Simulation summary

| Formula | Symmetry | System | experimental value | Method | Calculated smallest direct gap [eV] |
|---|---|---|---|---|---|
| (11-20)-oriented wurtzite gallium(III) arsenide surface | P63mc, No. 186 | 4.0 Å film | bulk GaAs (zincblende, F-43m): band gap 1.4 eV | HSE06@PBE | 2.412 |
| Al2PAs | R3m | - | - | HSE06 | 3.017 |
| ordered ZnSe0.5Te0.25S0.25 | I-42m, No. 121 | - | - | r²SCAN+rVV10 | 1.899 |
| InAlPSb | P3m1 | (11-20) surface, 8.5 Å film | - | PBEsol | 1.239 |